DFT results

crystal & system & method & remark & result \\
\hline
N on O's site in amorphous InGaZnO4 of low density (5.53 g/cm³) & at an O site originally bonded to Ga at 1.83 Å, Zn at 1.98 Å, In at 2.16 Å, Zn at 2.49 Å & r²SCAN & a learned potential made the glass; not checked against measurements, and a related check on crystals missed; one site in one model & ΔE for filling V_O with ½N$_{2}$ (q = 0 → -1, E$_{F}$ = E$_{CBM}$, negative if favorable) 0.02 eV; ΔE for filling V_O with ½N$_{2}$ (q = +2 → -1, E$_{F}$ = E$_{CBM}$, negative if favorable) -0.58 eV \\
hydroxylated α-cristobalite SiO$_{2}$(101) (single silanols, 4.9 OH/nm²) & Al atom (bonded to 3 O, and to O of the surface) of intact adsorbed Al(OiPr)3, coverage = 0.61/nm2 & HSE06 ΔSCF on r²SCAN+rVV10 geometries & its lab check passed, but had no case like this; its calibration, in a metal, may not carry over & Al 2p3/2 core-level binding energy (CLBE, from the surface's pre-adsorption vacuum level, aligned to one measured peak) 79.46 eV \\